{"compound": "rhombohedral BaCaF₄", "space_group": "R-3m, #166", "system": "(11-20) surface, film 6.2 angstroms in thickness", "method": "PBE0@PBE", "EA [eV]": 0.5}
{"compound": "monoclinic MgSb₂", "space_group": "P2₁/m, #11", "system": "(010) surface, film 10.1 angstroms in thickness", "method": "PBEsol", "average nearest-neighbor distance [angstrom]": 2.857, "separation of the film's two opposite outermost atomic planes [angstrom]": 8.379, "closest atom–atom distance [angstrom]": 2.772}
{"compound": "InBi", "system": "(100) film, about 12 Å thick, with As for the outermost Bi", "method": "WC", "remark": "doubtful", "density of states within about 0.2 eV of the Fermi energy [states/eV per atom]": 0.282}
{"compound": "Cu3Au-type Ag₃Au", "system": "(111) surface, film 7.2 angstroms in thickness", "method": "PW91", "remark": "doubtful: it includes the strain energy of another functional's geometry", "γ_surf [J/m^2]": 0.8}